HSE06 hybrid DFT gives tin on the hafnium site next to tantalum on the hafnium site in baddeleyite-type HfO2 (charge 0, spin 1/2, about C1 symmetry, nucleus: Ta with 7 O at 1.92 to 2.21 Å, part of the defect, 3.45 Å from the atom with the most spin) (remark: transition-metal guests' couplings missed their lab check; this charge is never the stable one; much of the isotropic part may be the PAW potential's error; the PAW potential made test molecules' isotropic parts too large; the orbital term is left out, and may be large; the isotropic part lacks core polarization; in a test radical the isotropic part was over 25% off the all-electron value) an isotropic ¹⁸¹Ta hyperfine coupling a of -62.1 MHz.